Crystal  Space group  Case  Method  Result
orthorhombic LiDySiO4  Pnma  -  r²SCAN  formation enthalpy -3.27 eV per atom
inverse spinel magnesium indium oxide  Imma  -  HSE  calculated E_g (direct) 3.01 eV; ρ 6.04 g/cc; energy above the convex hull of competing phases 23 meV/atom
trigonal BaGaSiH  P3m1  -  HSE  calculated band gap E_g 0.98 eV
tetragonal CaIrSi3  I4mm  element: Ca  r2SCAN+rVV10  Ca EFG V_zz 1.21 10²¹ V/m²; field-gradient asymmetry (V_xx − V_yy)/V_zz at the Ca nucleus 0.00; quadrupole coupling constant C_Q of ⁴³Ca 1.19 MHz; highest nuclear quadrupole resonance frequency of calcium-43 0.26 MHz